Calculated properties

| formula | space group | system | functional | remark | result |
|---|---|---|---|---|---|
| cubic scandium(III) oxide | Ia-3, cubic | ruthenium-for-scandium substitution, Wyckoff 8a site with 6 O neighbours, mean distance 2.12 Å, under the most favourable growth conditions, Δμ_Ru = 0 eV and Δμ_Sc = -6.96 eV relative to the elemental phases | r2SCAN with HSE06 band edges | not converged with the cell's size; not checked against measurements | formation energy (charge +3, Fermi level at VBM) -4.25 eV |
| cubic boron arsenide | - | erbium-for-boron substitution, μ_i = μ_i(pure element) for every species | HSE06 | not converged with the cell's size; the guest's 4f shell is frozen; not checked against measurements | formation energy (charge +1, Fermi level at VBM) 3.41 eV |
| MgZn₃Se₄ | P-43m, cubic | lithium-for-magnesium substitution, ordered alloy, under the most favorable growth conditions for the defect, Δμ_Li = -2.13 eV and Δμ_Mg = -2.91 eV relative to the elemental phases | r2SCAN with HSE06 band edges + a polaron self-interaction correction | not checked against measurements | formation energy (charge 0, Fermi level at VBM) 0.94 eV |
| PZT 50/50 | R3m, rhombohedral | iridium-for-titanium substitution, at the chemical-potential limit giving the lowest formation energy, Δμ(Ir) = 0 eV, Δμ(Ti) = -7.22 eV (elemental references) | r2SCAN with HSE06 band edges | not checked against measurements | formation energy (charge +3, Fermi level at VBM) -2.02 eV; formation energy (charge +2, Fermi level at VBM) -1.74 eV; formation energy (charge +1, Fermi level at VBM) -0.59 eV; formation energy (charge 0, Fermi level at VBM) 0.89 eV; formation energy (charge -1, Fermi level at VBM) 2.70 eV; formation energy (charge -3, Fermi level at VBM) 9.84 eV |